First-principles data

BEEF-vdW gives orthorhombic ordered Hf0.5Ti0.5WO4 in No. 44 a density of states N(E) averaged over approximately EF ± 0.4 eV of 0.423 states/eV per atom.
r2SCAN+SOC gives trigonal Pt12NbAl17 in No. 162 a density of states N(E) averaged over approximately EF ± 0.4 eV of 0.241 states/eV per atom.
r²SCAN predicts that P substituting for B in Co21Ga2B6 in Fm-3m (1 in 6) has a density of states N(E) averaged over approximately EF ± 0.4 eV of 0.901 states/eV per atom, a spin polarization ratio near the Fermi energy of -56.38 %, a net spin magnetic moment per cell of 26.06 Bohr magnetons and a largest on-site spin moment of 2.079 Bohr magnetons.
LAK gives orthorhombic CrMoC in No. 46 a density of states N(E) averaged over approximately EF ± 0.4 eV of 0.711 states/eV per atom.
HSEsol gives WMoRu5Co in Amm2 a density of states N(E) averaged over approximately EF ± 0.4 eV of 0.607 states/eV per atom.
r²SCAN gives an O_N center (site 4 of 4) in orthorhombic TaNb2N3 in No. 44 (on 1 of 12 sublattice sites) a density of states N(E) averaged over approximately EF ± 0.4 eV of 0.120 states/eV per atom.
GGA-PBEsol gives a neutral N vacancy (site 1 of 2) in Sc10Ge4N3 in I4/mmm (34-atom cell) a density of states N(E) averaged over approximately EF ± 0.4 eV of 0.690 states/eV per atom.
r²SCAN predicts that hexagonal LaHfGe3 in No. 194 has a density of states N(E) averaged over approximately EF ± 0.4 eV of 0.231 states/eV per atom.
SOGGA gives B substituting for C (next to 3 Ti and 3 W) in Zr2WTi2C5 in R3m (1 in 20) a density of states N(E) averaged over approximately EF ± 0.4 eV of 0.251 states/eV per atom.
GGA-PBEsol gives Cu substituting for Al in AlB2 in P6/mmm (1 in 18) a density of states N(E) averaged over approximately EF ± 0.4 eV of 0.113 states/eV per atom.
HSE predicts that a Mg_Pt^× center (site 2 of 3) in orthorhombic Mg2Pt5Au in No. 55 (32-atom simulation cell) has a density of states N(E) averaged over approximately EF ± 0.4 eV of 0.528 states/eV per atom.
GGA-PBEsol predicts that a V_Zr^× center in hexagonal Zr2AgZn6 in No. 191 (27-atom simulation cell) has a density of states N(E) averaged over approximately EF ± 0.4 eV of 0.512 states/eV per atom.
HSE gives a V_Rh^× center in monoclinic AgRhF5 in No. 15 (28-atom simulation cell) a density of states N(E) averaged over approximately EF ± 0.4 eV of 0.083 states/eV per atom, a spin polarization ratio near the Fermi energy of -97.80 %, a net spin magnetic moment per cell of 3 Bohr magnetons and a largest on-site spin moment of 0.626 Bohr magnetons.
SOGGA predicts that Pb substituting for Al in Ca2Pd4AlGe3 in P-4m2 (1 in 4) has a density of states N(E) averaged over approximately EF ± 0.4 eV of 0.515 states/eV per atom.
r²SCAN predicts that Hf substituting for Ta (10-fold site) in Ta2Ni3 in P4/nmm (1 in 16) has a density of states N(E) averaged over approximately EF ± 0.4 eV of 0.454 states/eV per atom.
HISS predicts that a Nb_Ti center in rhombohedral ordered Hf0.75Ti0.25Al2 in No. 160 (on 1 of 4 sublattice sites) has a density of states N(E) averaged over approximately EF ± 0.4 eV of 0.286 states/eV per atom.
r2SCAN+SOC gives a V_In^× center in tetragonal PdIn2 in No. 140 (24-atom simulation cell) a density of states N(E) averaged over approximately EF ± 0.4 eV of 0.386 states/eV per atom.
HSE gives Fe substituting for W (next to 4 V and 4 W) in NbVW2 in F-43m (25% Fe) a density of states N(E) averaged over approximately EF ± 0.4 eV of 0.464 states/eV per atom.
GGA-PBEsol gives BaLa2Mn2O7 in I4/mmm a density of states N(E) averaged over approximately EF ± 0.4 eV of 0.185 states/eV per atom, a spin polarization ratio near the Fermi energy of -8.47 % and a largest on-site spin moment of 3.271 Bohr magnetons.
GGA-PBEsol predicts that LaPt2Ge in Pnma has a density of states N(E) averaged over approximately EF ± 0.4 eV of 0.379 states/eV per atom, a GH of 36.20 GPa, an isotropic Young's modulus in the Voigt–Reuss–Hill (VRH) scheme of 99.55 GPa, a Hill-averaged Poisson ratio of 0.375, a longitudinal wave velocity of the polycrystalline aggregate of 3.746 km/s and a polycrystalline transverse sound velocity of 1.675 km/s.
r²SCAN predicts that C substituting for N in Ca2PtAuN in P4/mmm (1 in 8) has a density of states N(E) averaged over approximately EF ± 0.4 eV of 0.390 states/eV per atom.
OFR2 gives a V_Te^× center in orthorhombic TaMoSe3Te in No. 25 (24-atom simulation cell) (remark: doubtful: the cells may differ in a second way, such as a distortion that only some of them made, so their differences needn't come from the stated change) a density of states N(E) averaged over approximately EF ± 0.4 eV of 0.493 states/eV per atom.
optB88-vdW gives a Pt_Zr^× center in hexagonal Zr2V3Pt in No. 194 (36-atom simulation cell) a density of states N(E) averaged over approximately EF ± 0.4 eV of 1.095 states/eV per atom.
GGA-PBEsol predicts that rhombohedral YAg in No. 166 has a density of states N(E) averaged over approximately EF ± 0.4 eV of 0.803 states/eV per atom.